Computed values

crystal & system & functional & remark & result \\
\hline
Hf(NEtMe)4 adsorbed on fluorinated bixbyite In2O3(111), with 3.4 bridging F per nm² & coverage 0.56 per nm², intact & rev-vdW-DF2//r2SCAN+rVV10 & not checked against measurements; a bond of the surface opens & adsorption energy (negative if bound) -2.27 eV \\
monoclinic HfO$_{2}$ & pair made of a fluorine interstitial defect and niobium on the hafnium site, charge -1, spin 1/2, about C1 symmetry, nucleus: Hf with 7 O at 2.04 to 2.26 Å, 3.44 Å from the atom with the most spin & r2SCAN on HSE06 geometries & - & net spin on the atom (in its Voronoi cell) 0.006 electrons \\